Computed values

| formula | symmetry | theory | remark | result |
|---|---|---|---|---|
| CsMg2Cd2As3 | P-4m2, no. 115 | r²SCAN | - | volume per atom 27.5 A^3/atom |
| Ta3AsS6 | P21/m | PET-OMat-S (machine-learned potential) | doubtful: it includes the strain energy of another functional's geometry | E_form -0.65 eV atom⁻¹ |